[r²SCAN] Mg6Si2N (Fm-3m): bulk modulus = 68 GPa
[r²SCAN] CaCoPdGe2 (I-4m2): bulk modulus = 93 GPa
[r²SCAN] Ca2CuAu3Ga4 (P-4m2): bulk modulus = 84 GPa
[r²SCAN] Ni6Pt5 (P1): bulk modulus = 216 GPa